Computed values

OH⁻-mediated Ge–Te bond scission in the GeTe model cluster GeH2(OH)-TeGeH3 in water, 3 added explicit waters, c(etchant) = 1 mol/L, associative path instead of the lowest path located
functional: ωB97M-V/C-PCM//B3LYP-D4
remark: this method missed its lab check
Gibbs energy barrier at 25 °C (largest rise from the reactants or any minimum reached first): 35.9 kJ/mol

an extra Zn atom in porous organosilicate glass (SiCOH) with two methyl groups to three Si, mean over cells' lowest sites
functional: r²SCAN+rVV10 on r²SCAN geometries
remark: not checked against measurements; the glass is a bond-switching model
transition level above valence band (+2/+1): 1.99 eV
transition level above valence band (+1/0): 2.11 eV

clean Si(001)-2×1, band of the skeletal bend at C bonded to four Si (mixed with the C-Si stretch of SiH3 bonded to C; one mode per cell) at the reacting site after the step SiH4(g) → SiH3* + H* (at the two atoms of one dimer (bare Si and bare C)), 2.4 nm² cell
functional: rev-vdW-DF2
remark: the product may have lower forms
harmonic wavenumber: 723 cm-1

(2×2)-O/Ru(0001) (0.25 ML, hcp hollow), Al atom (in C3H9AlN; bonded to N, and to O and 2 Ru of the surface) of reacted AlH3(NMe3) (split into C3H11AlN (on O and Ru) and H (on Ru)), surface coverage 0.99 nm⁻²
functional: PBEsol ΔSCF on r²SCAN+rVV10 geometries
remark: not checked against measurements; other products may be lower
core-level Al 2p3/2 binding-energy shift (relative to Al bonded to 3 H and N in gaseous AlH3(NMe3), after adding the adsorbate-free surface's work function): -0.26 eV

rutile TiO2 with 1 Ba for Ti and 1 O vacancy in 16 formula units, lowest arrangement found, stress-free, space group P1, the ideal rutile cell's axes a ≤ b
functional: LDA
remark: the same calculation in r2SCAN+rVV10 missed its lab check; the rutile cell is partly reconstructed; the rutile cell can't hold a distortion that may lower it; the cell is polar, so this may be a frozen ferroelectric's response; undoped rutile TiO2 comes out much too soft
soft-mode frequency along a: 163 cm-1
soft-mode frequency along b: 174 cm-1
soft-mode frequency along c: 208 cm-1
soft-mode share of the ionic permittivity along a: 0.11
soft-mode share of the ionic permittivity along b: 0.08
soft-mode share of the ionic permittivity along c: 0.19

Mo(110) (clean surface), reaction MoO2Cl2 → MoO2Cl2* (between the inhibitors) at a full inhibitor layer of ethanethiol (bound by EtSH → C2H5S* + ½ H2; 5.9 per nm²), less one molecule per cell,, slab cell with a surface area of 1.54 nm²
functional: r²SCAN+rVV10
remark: not checked against measurements; the adsorbed precursor is ionized, so this holds only at about one per cell; the top may be a constrained point on the way into the layer
activation barrier (from the adsorbed state): 0.01 eV

wurtzite AlN [P63mc], Y on Al's site, neutral, 1e20 defects/cm³, averaged over directions
functional: r²SCAN + T-matrix and Boltzmann transport
remark: this method missed its lab check
lattice thermal conductivity at 300 K (free paths limited by boundaries to 20 nm): 29.0 W/(m K)
lattice thermal conductivity at 300 K (free paths limited by boundaries to 100 nm): 58.8 W/(m K)
lattice thermal conductivity at 300 K (free paths limited by boundaries to 1000 nm): 89.0 W/(m K)

atomic Al adsorbed on Al-terminated Al3Ti(110)
functional: rev-vdW-DF2
net Bader charge on the adsorbate: 0.03 e
work function change on adsorption (one adsorbate per 1.4 nm²): 0.06 eV
highest harmonic wavenumber of the adsorbate: 204 cm-1